Crystal & System & Method & Remark & Result \\
\hline
an adlayer of Me-amd on Ni(111) & 1.32 nm² cell, Me-amd: N,N'-dimethylacetamidinate & rev-vdW-DF2 & not checked against measurements; a forced packing, past saturation & integral formation energy per adsorbate at 4.5 nm⁻² coverage, vs. CH$_4$(g), NH$_3$(g) and H$_2$(g) 4.34 eV \\
adlayer of atomic Mo on Mo/Si-terminated tetragonal MoSi2(110) & surface cell area 1.25 nm² & rev-vdW-DF2 & not checked against measurements & E$_{form}$ per adsorbate (mean, 0.8 nm⁻², μ_Mo = bulk Mo) 1.90 eV; E$_{form}$ per adsorbate (mean, 16.8 nm⁻², μ_Mo = bulk Mo) 0.65 eV \\